Calculated properties

| Compound | Symmetry | Method | Remark | Magnetic moment [μB/atom] |
|---|---|---|---|---|
| Fe2RuPd | P4/mmm | DFT-PBE | not the ground state | 1.18 |